Simulation summary

* OH-terminated m-ZrO2(-111) (4.5 bridging OH nm⁻²), surface Zr atom (bonded to 6 O, and to C of the adsorbate; 1.6 Å below the adsorbate-free surface's top heavy atom) beside intact adsorbed hexafluorobutadiene, coverage 0.75 per nm²: PBEsol ΔSCF on r2SCAN+rVV10 geometries (remark: its lab check passed, but had no case like this; less sure for a transition metal in a compound) Zr 3d5/2 chemical shift referenced to the substrate's own Zr 3d5/2 line -0.43 eV